Computed values

## hafnium zirconium titanium sulfide (HfZr₂TiS₈), neutral V_{S} defect (site 1 of 8) in a sheet, 36-atom cell
HSE06 hybrid DFT results
work function: 5.0 eV

## MnAu₃ intermetallic, (100) thin film, about 8 Å thick
WC results
work function: 4.6 eV

## tungsten boride (WB₂) (R-3m), (11-20) surface, 9.0 Å film
HSE06 hybrid DFT results
work function: 5.0 eV

## V₂Ni₃ intermetallic (Cmcm), (110) surface, 8.3 Å film
r2SCAN meta-GGA results
work function: 3.9 eV

## TaPd₂Cu intermetallic (I4/mmm), (100) surface, 7.7 Å film
rev-vdW-DF2 results
work function: 5.0 eV

## magnesium rhodium silicide (Mg₂RhSi) (P6₃/mmc), (10-10) surface, 3.6 Å film
r2SCAN+SOC results
work function: 2.8 eV

## TiRuIrAl intermetallic, (110) thin film, about 11 Å thick, with Tl for the outermost Al
HSE06 hybrid DFT results
remark: doubtful: this k-mesh is coarse for a metal
work function: 4.4 eV

## Sr5Mg4Zn (P4/mmm), (101) surface, 8.0 Å film
HSE06 hybrid DFT results
work function: 2.9 eV